Calculated properties

HSE06 predicts that the (100) face of orthorhombic SrLaCo [Cmcm] (5.9 Å film) (remark: doubtful: a label or description may not fit the structure that was computed) has a vacuum work function of 2.65 eV. r2SCAN+SOC gives the (010) face of orthorhombic SnSi3C [Imm2] (7.5 Å film) a vacuum work function of 4.72 eV. PBEsol gives a (100) film of CuNiO2 (about 7 Å thick (on the ordered crystal's own axes)) a vacuum work function of 4.89 eV. HSE06 gives the (001) face of monoclinic Mg5In2Sn2 [C2/m] (12.4 Å film) a vacuum work function of 3.64 eV. GAM predicts that the (100) face of tetragonal CaRhSiN [P4/nmm] (3.9 Å film) (remark: doubtful) has a vacuum work function of 3.39 eV. r2SCAN predicts that the (100) surface of BaLaAu4 [I-4m2] (6.3 Å film) has a vacuum work function of 3.30 eV. HISS gives the (101) surface of NbCrN [P4/nmm] (5.5 Å film) a vacuum work function of 4.11 eV. PBEsol predicts that the (0001) face of rhombohedral Nb2W5 [R-3m] (12.9 Å film) has a vacuum work function of 4.26 eV. r2SCAN predicts that the (001) face of tetragonal Co3PtNi2 [I41/amd] (5.3 Å film) has a vacuum work function of 4.52 eV. r2SCAN predicts that the (100) face of tetragonal CaMgGa2Al [I-4m2] (10.6 Å film) has a vacuum work function of 3.96 eV. PBEsol predicts that a (100)-cut slab of HfRhPtIn (about 8 Å thick, with Ga for the outermost In) has a vacuum work function of 4.36 eV. r2SCAN+D3(BJ)-ATM predicts that the (010) surface of RhPd5 [Cmmm] (11.6 Å film) has a vacuum work function of 5.02 eV. HSE06 predicts that a (010)-cut slab of Au6Ag5Sn (about 9 Å thick ({11-20} on the underlying hexagonal axes), with Cu for the outermost Ag) has a vacuum work function of 4.56 eV. HSE06 gives the (010) face of monoclinic La3PtCu [C2/m] (8.1 Å film) a vacuum work function of 2.85 eV. N12 gives the (001) face of orthorhombic Mg5ZnGa6 [Immm] (6.3 Å film) a vacuum work function of 3.56 eV. PBEsol gives the (001) face of orthorhombic Ti3Rh [Cmcm] (8.8 Å film) a vacuum work function of 4.31 eV. HSE06 predicts that the (110) face of tetragonal V4MoPt5 [P4/mmm] (3.8 Å film) has a vacuum work function of 4.76 eV. LDA gives the (100) face of tetragonal Ta3Al2 [P4/mbm] (6.9 Å film) a vacuum work function of 4.51 eV. r2SCAN+D3(BJ)-ATM gives the (010) face of monoclinic PtCu2Al [C2/m] (8.3 Å film) a vacuum work function of 4.42 eV. GAM predicts that the (100) face of monoclinic Mg4CuIn [C2/c] (7.6 Å film) has a vacuum work function of 3.47 eV. vdW-DF2 gives a (101)-cut slab of Ti3Ir2Pt (about 11 Å thick ({301} on the underlying tetragonal axes)) a vacuum work function of 4.58 eV. WC gives the (101) face of tetragonal CaCu4Zn2 [I4/mmm] (3.9 Å film) (remark: doubtful) a vacuum work function of 4.04 eV. r2SCAN gives the (100) face of monoclinic Ta6Ru5Rh [C2/m] (18.7 Å film) a vacuum work function of 4.59 eV. r2SCAN+SOC gives the (100) face of tetragonal SrAg3Ga [I4mm] (4.7 Å film) a vacuum work function of 3.42 eV.